Computed values

A (100)-oriented surface of Ta2NbW2Mo4 intermetallic in C2/m (19.3 Å thick layer) was studied in SCAN+rVV10, where its work function equals 4.35 eV.
Within DFT (LDA), a (10-10)-oriented surface of potassium hexachloroniobate(IV) in P-3m1 (11.9 Å thick layer) is found to have a work function of 3.93 eV.
Within HISS, a (010)-oriented surface of Ti13Ni2 intermetallic in P-1 (12.8 Å thick layer) is found to have a work function of 3.32 eV.
Within HISS+SOC, a (10-10)-oriented surface of indium bismuth selenide (InBiSe2) in R-3m (8.5 Å thick layer) is found to have a work function of 4.19 eV.
A (100) surface slab of Ir2CoNi intermetallic (thickness ≈ 7 Å, Fe substituted for the outermost Co) was studied in DFT (r2SCAN) (remark: doubtful), where its work function equals 5.01 eV.
A (100)-oriented surface of Pd2CuAl intermetallic in I4/mmm (12.0 Å thick layer) was studied in r²SCAN+D3(BJ)-ATM, where its work function equals 4.62 eV.
Within hybrid DFT (HSE06), a (311)-oriented surface of Cu3Au-type MnPt3 (4.7 Å thick layer) (remark: doubtful) is found to have a work function of 5.34 eV.
Within EV93, a (001)-oriented surface of ordered RhAs0.5Sb0.5 in P21/c (8.7 Å thick layer) is found to have a work function of 4.14 eV.
Within hybrid DFT (HSE06), the (010) surface of TiPd in P21/m (11.3 Å film) is found to have a work function of 4.01 eV.
Within rVV10, a (101)-oriented surface of NbIr intermetallic in P4/mmm (4.6 Å thick layer) (remark: doubtful: the cells may differ in a second way, such as a distortion that only some of them made, so their differences needn't come from the stated change) is found to have a work function of 4.59 eV.
A (111) film of Mg3Ga (about 12 Å thick, with Y for the outermost Ga) was studied in HISS, where its work function equals 2.86 eV.
A (110)-oriented surface of TiV5 intermetallic in C2/m (7.3 Å thick layer) was studied in HSEsol, where its work function equals 3.85 eV.
Within DFT (LDA), the (100) surface of BaZrIr in P4/nmm (14.0 Å film) is found to have a work function of 2.93 eV.
In the lab, YB4 (phase not stated) shows a work function of 3.2 eV (1530 to 1890 K, Richardson value, powder cathode on Ta after conditioning, thermionic emission). Within optB88-vdW, a (101)-oriented surface of yttrium tetraboride in P4/mbm (5.2 Å thick layer) is found to have a work function of 4.02 eV.
Within hybrid DFT (HSE06), a (001) film of Pt3AgCu8 (about 13 Å thick ({111} on the underlying cubic axes), with Co for the outermost Cu) (remark: doubtful: the cells may differ in a second way, such as a distortion that only some of them made, so their differences needn't come from the stated change) is found to have a work function of 4.79 eV.
A (100) film of Sr2RhCuO6 (about 10 Å thick, with C for the outermost O) was studied in HISS (remark: doubtful), where its work function equals 5.70 eV.
Within r²SCAN+D3(BJ), the (110) surface of LiScPdSn in F-43m (6.8 Å film) is found to have a work function of 2.89 eV.
Within DFT (r2SCAN), the (110) surface of Pt3AuZn2 in P4/mmm (6.0 Å film) is found to have a work function of 5.16 eV.
A (110)-oriented surface of YAg8 intermetallic in I4/mmm (6.2 Å thick layer) was studied in DFT (r2SCAN), where its work function equals 4.23 eV.
A (001) surface slab of nickel copper telluride (NiCuTe) (film thickness ~12 Å, plane indexed on the ordered lattice) was studied in rVV10, where its work function equals 4.42 eV.
A (110)-oriented surface of Hf2Pt3Pd intermetallic in P4mm (9.7 Å thick layer) was studied in DFT (r2SCAN), where its work function equals 4.40 eV.
A (001)-oriented surface of YZr2Ga intermetallic in Cmcm (8.3 Å thick layer) was studied in hybrid DFT (HSE06), where its work function equals 3.34 eV.
A (110)-oriented surface of palladium nickel antimonide (PdNiSb) in F-43m (8.3 Å thick layer) was studied in HISS, where its work function equals 4.94 eV.
Within DFT (LDA), a (100) film of YNiSiN (about 7 Å thick (on the ordered crystal's own axes), with Fe for the outermost Ni) is found to have a work function of 3.60 eV.